DFT results

AlN(10-10), with one OH on each top Al and one H on each top N, after adsorbing 6.5 HF per nm², removal of one surface atom as NH3(g), 0.93 nm² surface cell | r2SCAN+rVV10 (remark: not checked against measurements; a rebuilt layer, which a real surface needn't reach; an upper bound; the starting surface has a lower form) | E_rem, lowest value among the sites found, any ligands sourced from the surface: 0.49 eV
initially clean TiN(100) after adsorption of 11.2 H atoms per nm², removal of one surface atom as NH3(g), 0.71 nm² surface cell | r2SCAN+rVV10 (remark: not checked against measurements; a rebuilt layer, which a real surface needn't reach; an upper bound) | E_rem, lowest value among the sites found, any ligands sourced from the surface: 1.19 eV
1L-MoS2 after S → Cl exchange of 5.7 S per nm², removal of one surface atom as SCl2(g), 1.40 nm² surface cell | rev-vdW-DF2//r2SCAN+rVV10 (remark: not checked against measurements; a rebuilt layer, which a real surface needn't reach; an upper bound) | E_rem, lowest value among the sites found, any ligands sourced from the surface: 7.66 eV
initially bare Cu(100), after adsorbing 7.9 N per nm², removal of one surface atom as Cu(g), 1.01 nm² cell | r2SCAN+rVV10 (remark: not checked against measurements; an upper bound) | E_rem, lowest value among the sites found, any ligands sourced from the surface: 4.71 eV
initially bare Si(100), with buckled dimers (p(2×2)), after adsorbing 13.5 Cl per nm², removal of one surface atom as SiCl4(g), 1.18 nm² cell | rev-vdW-DF2//r2SCAN+rVV10 (remark: not checked against measurements; a rebuilt layer, which a real surface needn't reach; an upper bound) | E_rem, lowest value among the sites found, any ligands sourced from the surface: 1.42 eV
HF/α-MoO3(010) adsorption system (5.4 molecules nm⁻², initially clean surface), removal of one surface atom as H2O(g), 1.29 nm² surface cell | r2SCAN+rVV10 (remark: not checked against measurements; a rebuilt layer, which a real surface needn't reach; an upper bound; the slab may be too thin) | E_rem, lowest value among the sites found, any ligands sourced from the surface: 0.97 eV
Si0.5Ge0.5(100)-(2×1) surface with one Cl on each dimer atom, after F has replaced 3.3 Cl per nm², removal of one surface atom as SiF(g), 1.23 nm² surface cell | r2SCAN+rVV10 (remark: not checked against measurements; an upper bound; one random arrangement of the alloy) | E_rem, lowest value among the sites found, any ligands sourced from the surface: 5.37 eV
restructured a-Al2O3 with OH groups after adsorption of 3.6 HCl molecules per nm², removal of one surface atom as H2O(g), 1.11 nm² surface cell | rev-vdW-DF2//r2SCAN+rVV10 (remark: not checked against measurements; a rebuilt layer, which a real surface needn't reach; an upper bound; one patch of a glass that a learned potential made) | E_rem, lowest value among the sites found, any ligands sourced from the surface: 1.11 eV
O-covered Pt(111) at a coverage of 5.0 O atoms/nm², starting from the clean surface, removal of one surface atom as PtO2(g), 0.80 nm² surface cell | rev-vdW-DF2//r2SCAN+rVV10 (remark: not checked against measurements; an upper bound) | E_rem, lowest value among the sites found, any ligands sourced from the surface: 4.12 eV
initially clean bixbyite In2O3(111) with 10.1 O atoms per nm² each replaced by 2 F, removal of one surface atom as InF3(g), 1.78 nm² surface cell | RPBE//r2SCAN+rVV10 (remark: not checked against measurements; a rebuilt layer, which a real surface needn't reach; an upper bound) | E_rem, lowest value among the sites found, any ligands sourced from the surface: 0.56 eV
HBr/MgO(100) (5.7 molecules nm⁻² adsorbed on the clean surface), removal of one surface atom as MgBr2(g), 1.41 nm² surface cell | rev-vdW-DF2//r2SCAN+rVV10 (remark: not checked against measurements; a rebuilt layer, which a real surface needn't reach; an upper bound) | E_rem, lowest value among the sites found, any ligands sourced from the surface: 2.47 eV
hydroxylated monoclinic HfO2(-111) (2.3 terminal + 2.3 bridging OH nm⁻²) after adsorbing 4.6 HF nm⁻², removal of one surface atom as HfF4(g), 1.31 nm² surface cell | r2SCAN+rVV10 (remark: not checked against measurements; a rebuilt layer, which a real surface needn't reach; an upper bound) | E_rem, lowest value among the sites found, any ligands sourced from the surface: 8.42 eV
initially bare RuO2(110), after replacing 7.7 O per nm² by 2 Cl each, removal of one surface atom as RuCl3(g), 1.18 nm² surface cell | r2SCAN+rVV10 (remark: not checked against measurements; a rebuilt layer, which a real surface needn't reach; an upper bound; its electronic state is in doubt) | E_rem, lowest value among the sites found, any ligands sourced from the surface: 3.30 eV
initially bare Al(111), after adsorbing 1.2 Br per nm², removal of one surface atom as AlBr(g), 0.83 nm² cell | r2SCAN+rVV10 (remark: not checked against measurements; an upper bound) | E_rem, lowest value among the sites found, any ligands sourced from the surface: 2.78 eV
Ge(100)-p(2×2) + 1.6 O/nm², adsorbed on the bare buckled-dimer surface, removal of one surface atom as GeO(g), 1.28 nm² surface cell | RPBE//r2SCAN+rVV10 (remark: not checked against measurements; a rebuilt layer, which a real surface needn't reach; an upper bound) | E_rem, lowest value among the sites found, any ligands sourced from the surface: 2.15 eV
rearranged NH2/NH-terminated amorphous Si3N4 after adsorption of 1.7 HCl/nm², removal of one surface atom as NH3(g), 1.16 nm² surface cell | RPBE//r2SCAN+rVV10 (remark: not checked against measurements; a rebuilt layer, which a real surface needn't reach; an upper bound; one patch of a glass that a learned potential made) | E_rem, lowest value among the sites found, any ligands sourced from the surface: 2.11 eV
initially bare Ag(100), after adsorbing 18.1 Cl per nm², removal of one surface atom as Ag(g), 1.33 nm² cell | rev-vdW-DF2//r2SCAN+rVV10 (remark: not checked against measurements; a rebuilt layer, which a real surface needn't reach; an upper bound) | E_rem, lowest value among the sites found, any ligands sourced from the surface: 3.49 eV
rearranged variant of OH/a-InGaZnO4 after 5.2 Cl-for-OH substitutions per nm², removal of one surface atom as GaCl3(g), 1.16 nm² surface cell | r2SCAN+rVV10 (remark: not checked against measurements; a rebuilt layer, which a real surface needn't reach; an upper bound; one patch of a glass that a learned potential made) | E_rem, lowest value among the sites found, any ligands sourced from the surface: 4.81 eV
rearranged form of fluorinated rutile TiO2(110), with terminal F and bridging F, after adsorbing 1.7 HF per nm², removal of one surface atom as TiF4(g), 1.15 nm² cell | r2SCAN+rVV10 (remark: not checked against measurements; a rebuilt layer, which a real surface needn't reach; an upper bound; sensitive to the slab's thickness) | E_rem, lowest value among the sites found, any ligands sourced from the surface: 2.68 eV
α-SiO2(0001) (quartz, bare siloxane termination + 7.0 adsorbed HF per nm²), removal of one surface atom as H2O(g), 1.44 nm² surface cell | rev-vdW-DF2//r2SCAN+rVV10 (remark: not checked against measurements; a rebuilt layer, which a real surface needn't reach; an upper bound) | E_rem, lowest value among the sites found, any ligands sourced from the surface: 0.16 eV
initially bare NiAl(110), after adsorbing 17.3 Cl per nm², removal of one surface atom as Ni(g), 0.92 nm² cell | RPBE//r2SCAN+rVV10 (remark: not checked against measurements; a rebuilt layer, which a real surface needn't reach; an upper bound; r2SCAN+rVV10's magnetism here may be an artefact) | E_rem, lowest value among the sites found, any ligands sourced from the surface: 3.99 eV
initially clean InP(110) after adsorption of 8.2 H atoms per nm², removal of one surface atom as InH(g), 1.47 nm² surface cell | RPBE//r2SCAN+rVV10 (remark: not checked against measurements; an upper bound) | E_rem, lowest value among the sites found, any ligands sourced from the surface: 2.98 eV
Cl-covered Mo(100) at a coverage of 7.6 Cl atoms/nm², starting from the clean surface, removal of one surface atom as MoCl4(g), 0.79 nm² surface cell | r2SCAN+rVV10 (remark: not checked against measurements; an upper bound; r2SCAN+rVV10's magnetism here may be an artefact) | E_rem, lowest value among the sites found, any ligands sourced from the surface: 8.58 eV
reconstructed, initially bare β-Ga2O3(010) surface with 5.1 HF/nm² adsorbed, removal of one surface atom as GaF3(g), 1.37 nm² surface cell | HSE06//r2SCAN+rVV10 (remark: not checked against measurements; a rebuilt layer, which a real surface needn't reach; an upper bound) | E_rem, lowest value among the sites found, any ligands sourced from the surface: 4.24 eV
H-covered Ni(100) at a coverage of 12.5 H atoms/nm², starting from the clean surface, removal of one surface atom as Ni(g), 0.96 nm² surface cell | rev-vdW-DF2//r2SCAN+rVV10 (remark: not checked against measurements; an upper bound; its electronic state is in doubt) | E_rem, lowest value among the sites found, any ligands sourced from the surface: 5.50 eV
initially bare NiO(100), after replacing 0.7 O per nm² by 2 Cl each, removal of one surface atom as NiCl2(g), 1.38 nm² surface cell | rev-vdW-DF2//r2SCAN+rVV10 (remark: not checked against measurements; an upper bound) | E_rem, lowest value among the sites found, any ligands sourced from the surface: 3.32 eV